C14 ZrAl₂, (213̄0) face; r2SCAN meta-GGA; work function φ: 4.0 eV
NiCu3 (space group Cmmm), (010) surface, no spin; RPBE; work function φ: 4.7 eV
orthorhombic Zr₃As (space group Cmcm, No. 63), (023) face; r2SCAN meta-GGA; work function φ: 3.8 eV
orthorhombic Sc₂Ir₃Al₉ (space group Cmcm, No. 63), (310) face; r2SCAN meta-GGA; work function φ: 3.7 eV
orthorhombic VW (space group Cmmm, No. 65), (101) face; r2SCAN meta-GGA; work function φ: 4.1 eV
monoclinic Li₅Au₆Al (space group P2/m, No. 10), (201̄) face; r2SCAN meta-GGA; work function φ: 4.0 eV
hexagonal CoTe (space group P6₃/mmc, No. 194), (101̄1) face; r2SCAN meta-GGA; work function φ: 4.9 eV
orthorhombic WPt₂ (space group Cmcm, No. 63), (021) face; r2SCAN meta-GGA; work function φ: 5.3 eV
LuPtP (space group P-6m2), (0001) surface; r2SCAN meta-GGA; work function φ: 2.5 eV
triclinic Sc₂ZrMoN₄ (space group P1̄, No. 2), (12̄1) face; r2SCAN meta-GGA; work function φ: 2.6 eV
hexagonal Pd₂HfGa (space group P6₃/mmc, No. 194), (202̄3) face; DFT (PBEsol); work function φ: 4.3 eV
orthorhombic Ti₃Hg₂B₄ (space group Immm, No. 71), (001) face; r2SCAN meta-GGA; work function φ: 4.1 eV